Calculated properties

mBEEF gives eta-AuSn4 (Ccce) a DOS within ~0.4 eV of EF of 0.423 states/eV per atom. BLYP gives tetragonal Co₂FeGa₂HfIr₂ (P4̄m2) a DOS within ~0.4 eV of EF of 0.498 states/eV per atom, a degree of spin polarisation around EF of -36.51 % and a maximum atom-resolved spin moment of 2.634 μB. DFT (r2SCAN) gives PtCo4 (I4/m) a DOS within ~0.4 eV of EF of 0.901 states/eV per atom, a degree of spin polarisation around EF of -71.93 % and a maximum atom-resolved spin moment of 1.927 μB. rVV10+SOC gives trigonal HfS₂Se₂V (P3̄m1) (2:2 superlattice) a DOS within ~0.4 eV of EF of 0.536 states/eV per atom, a maximum atom-resolved spin moment of 1.250 μB and a max. abs. orbital moment on a single atom of 0.023 μB. MS0 gives rhombohedral Ir₃Ni₂ (R3̄m) a DOS within ~0.4 eV of EF of 0.815 states/eV per atom, a degree of spin polarisation around EF of 8.07 % and a maximum atom-resolved spin moment of 0.851 μB. hybrid DFT (HSE06) gives BaMg2Co (Cmcm) a DOS within ~0.4 eV of EF of 0.440 states/eV per atom, a degree of spin polarisation around EF of 5.83 % and a maximum atom-resolved spin moment of 1.893 μB. BEEF-vdW predicts that orthorhombic Au₂Cu₃Zn₃ (Pmmn) (2:2 superlattice) has a DOS within ~0.4 eV of EF of 0.296 states/eV per atom. rVV10 gives monoclinic Se₄TiZr (C2/m) a DOS within ~0.4 eV of EF of 0.306 states/eV per atom. v2-sregTM gives orthorhombic BaCu₂Ge₄Sr (Amm2) (1:1 superlattice) a DOS within ~0.4 eV of EF of 0.397 states/eV per atom. hybrid DFT (HSE06) predicts that LuScMn2Ru2Si4 (C222) has a DOS within ~0.4 eV of EF of 0.276 states/eV per atom, a degree of spin polarisation around EF of 8.79 % and a maximum atom-resolved spin moment of 3.518 μB. DFT (r2SCAN) predicts that monoclinic CoNiSi₂ (P2₁) has a DOS within ~0.4 eV of EF of 0.344 states/eV per atom. DFT (r2SCAN) predicts that tetragonal Cd₂FeNiZn₄ (P4/mmm) has a DOS within ~0.4 eV of EF of 0.393 states/eV per atom, a degree of spin polarisation around EF of -24.89 % and a maximum atom-resolved spin moment of 2.627 μB. BEEF-vdW gives tetragonal Cu₄Rh (I4/m) (remark: doubtful: the average over energy may be far from the value at the Fermi level itself, and can even change the other way) a DOS within ~0.4 eV of EF of 0.624 states/eV per atom. DFT (PBEsol) gives orthorhombic Al₄IrLu₂Ni (Amm2) (1:1 superlattice) a DOS within ~0.4 eV of EF of 0.497 states/eV per atom. DFT (r2SCAN) predicts that hexagonal AlC₂InV₄ (P6̄m2) (1:1 superlattice) has a DOS within ~0.4 eV of EF of 0.606 states/eV per atom. DFT (PBEsol) predicts that tetragonal HfN₄Sc₂Zr (P4/mmm) (1:1 superlattice) has a DOS within ~0.4 eV of EF of 0.217 states/eV per atom.